crystal, case, theory, remark, energy referenced to the polar Pca21 structure [meV per formula unit]
antipolar orthorhombic (Pbca) HfO2 with Si on 3.12% of the cation sites and Ce on 3.12% of the cation sites, "stress-free, one quasi-random Hf30SiCeO64 cell", r2SCAN, not checked against measurements, 0.6
tetragonal (P42/nmc) Hf0.5Zr0.5O2 with N on 1.56% and F on 1.56% of the anion sites, "no applied stress, one SQS realization with cell contents Hf16Zr16O62NF", LDA, the same calculation in r2SCAN+rVV10 missed its lab check, 42.2
antipolar orthorhombic (Pbca) Hf0.5Zr0.5O2 with Ag on 6.25% of the cation sites and compensating vacancies on 4.69% of the O sites, "stress-free, one quasi-random Hf15Zr15Ag2O61 cell", r²SCAN+rVV10, not checked against measurements, -12.7
antipolar orthorhombic (Pbca) HfO2 with K on 6.25% of the cation sites and compensating vacancies on 4.69% of the O sites, "stress-free, one quasi-random Hf30K2O61 cell", r2SCAN, not checked against measurements; the polar phase is strongly distorted, -29.3
"yttrium–gadolinium co-doped tetragonal HfO2 (P42/nmc), on 6.25% and 6.25% of cation sites respectively, with 3.12% of O sites vacant as compensation", "no applied stress, one SQS realization with cell contents Hf28Y2Gd2O62", r²SCAN+rVV10, "this method missed its lab check; the tetragonal cell is distorted, and is tetragonal only on average", -15.2
P21/c Hf0.5Zr0.5O2 with 9.38% of the cations replaced by Sc and 9.38% by P, "no applied stress, one SQS realization with cell contents Hf13Zr13Sc3P3O64", PBEsol, not checked against measurements, -84.0
P21/c HfO2 with 6.25% of the cations replaced by Y and 3.12% by W, "no applied stress, one SQS realization with cell contents Hf29Y2WO64", LDA, not checked against measurements, -41.1
"non-polar orthorhombic (Pbcn) HfO2 with La on 12.5% of the cation sites and compensating vacancies on 3.12% of the O sites, with the dopants filling adjacent cation planes in turn, normal to the polar phase's b axis", "stress-free, Hf28La4O62 cell", PBEsol, not checked against measurements, 58.6